Computed values

compound & system & theory & Seebeck coefficient α at room temperature for 10¹⁹ cm⁻³ electron doping with relaxation time τ ∝ 1/DOS [μV K⁻¹] & p-type Seebeck coefficient S (10¹⁹ cm⁻³, 300 K, DOS-proportional scattering) [μV K⁻¹] \\
\hline
chalcopyrite-ordered GaInAs$_{2}$ & temperature: 300, bands: hse06, doping: 19 & Boltzmann transport with scattering in proportion to the density of states (r2SCAN's bands fitted to HSE06's, with spin-orbit coupling) & -9 & 185 \\